Simulation summary

With optB88-vdW, we obtain for the neutral point defect Ta_In in Ta₂NbIn₂S₆ (#5) (33-atom supercell, elemental reference states) (remark: doubtful: it includes the strain energy of another functional's geometry) an E_f of 3.04 eV. Calculations on the neutral point defect V_As (site 1 of 2) in B₄PAs₂Sb (#160) (32-atom supercell, elemental reference states) with r2SCAN (remark: doubtful: the cell, or its vacuum, may be too small for this result) yield an E_f of 4.19 eV. Calculations on the neutral point defect V_Ru (next to 8 Ru and 4 W) in W₂Ru₅Ir (#139) (32-atom supercell, elemental reference states) with PBEsol yield an E_f of 3.07 eV. With PBEsol, we obtain for the neutral point defect P_Al (site 1 of 5) in ordered AlP₀.₇₅As₀.₂₅ (#38) (32-atom supercell, elemental reference states) an E_f of 2.84 eV. Calculations on the neutral point defect Cᵢ in TiNb₂WAl₁₂ (#35) (48-atom supercell, elemental reference states) with optB88-vdW (remark: doubtful: it includes the strain energy of another functional's geometry) yield an E_f of 1.33 eV. With PBEsol, we obtain for a neutral Te vacancy (3-fold site) in Ga5As3Te3 (Pmm2) (66-atom cell, from the pure elements) an E_f of 2.03 eV. Calculations on the neutral point defect V_Fe in Ba₃CaFe₂O₉ (#164) (30-atom supercell, elemental reference states) with r2SCAN yield an E_f of 10.48 eV. With LDA, we obtain for the neutral point defect v_V in VNi₂Al (#123) (32-atom supercell, elemental reference states) (remark: doubtful: it includes the strain energy of another functional's geometry) an E_f of 2.69 eV. Calculations on the neutral point defect Pᵢ in Y₂ZrP₃ (#139) (30-atom supercell, elemental reference states) with PBEsol yield an E_f of 1.88 eV. With PET-MAD-S 1.6 (machine-learned potential), we obtain for a neutral Pd-on-Ta antisite in Ta2Pd9Au (P4/mmm) (24-atom cell, from the pure elements) an E_f of 1.27 eV. With r²SCAN+SOC, we obtain for the neutral point defect Mg_Sc in MgScPd₄Sn₂ (#166) (32-atom supercell, elemental reference states) (remark: doubtful: it includes the strain energy of another functional's geometry) an E_f of 0.88 eV. Calculations on the neutral point defect V_Au (next to 10 Au and 2 Ca) in CaAu₇ (#225) (gold-rich, 32 atoms/cell) with r2SCAN yield an E_f of 0.33 eV. With SevenNet-l3i5 (machine-learned potential), we obtain for a neutral Ni-on-Zn antisite in Ni2ZnAl2 (P4/mbm) (30-atom cell, from the pure elements) an E_f of 0.07 eV. With PET-OMat-S (machine-learned potential), we obtain for the neutral point defect V_Si (9-fold site) in Ti₄CuSi₄ (#12) (27-atom supercell, elemental reference states) an E_f of 2.61 eV. Calculations on the neutral point defect V_As (site 3 of 3) in Ga₂NAs (#6) (24-atom supercell, elemental reference states) with r²SCAN+D3(BJ) yield an E_f of 1.84 eV. With HSE06, we obtain for the neutral point defect V_O in LaZnSbO (#166) (32-atom supercell, elemental reference states) (remark: doubtful: it includes the strain energy of another functional's geometry) an E_f of 6.10 eV.